First-principles data

Crystal; Case; Theory; Remark; Result
SrZrO₃ (perovskite, 8 f.u.) with 1 La-for-Sr and 1 Li-for-Sr substitutions; most stable configuration found, stress-free, Pm symmetry, pseudocubic setting (a ≤ b ≤ c); PBEsol on r2SCAN+rVV10 geometries; not checked against measurements; "mean Z*aa(Sr) 2.44 e; ⟨Z*bb⟩ of Sr 2.47 e; site-averaged BEC of Sr along c 2.55 e; mean Z*aa(La) 4.34 e; ⟨Z*bb⟩ of La 3.91 e; site-averaged BEC of La along c 3.80 e"
Ruddlesden-Popper Sr4Ti3O10 with 1 Ba for Sr in 2 formula units; stress-free, space group Amm2, the ideal Ruddlesden-Popper cell's axes a ≤ b; PBEsol on r2SCAN+rVV10 geometries; not checked against measurements; "mean Z*aa(Sr) 2.46 e; ⟨Z*bb⟩ of Sr 2.46 e; site-averaged BEC of Sr along c 2.73 e; mean Z*aa(Ba) 2.78 e; ⟨Z*bb⟩ of Ba 2.78 e; site-averaged BEC of Ba along c 2.40 e"
Ruddlesden-Popper form of Sr₄Zr₃O₁₀; epitaxial (001) film at +2% misfit strain, P21/c symmetry, axes referred to the undistorted Ruddlesden-Popper cell, a ≤ b; PBEsol on r2SCAN+rVV10 geometries; "not checked against measurements; the Ruddlesden-Popper cell can't hold tilts that may lower it"; "mean Z*aa(Sr) 2.44 e; ⟨Z*bb⟩ of Sr 2.44 e; site-averaged BEC of Sr along c 2.56 e; mean Z*aa(Zr) 5.80 e; ⟨Z*bb⟩ of Zr 5.80 e; site-averaged BEC of Zr along c 5.60 e"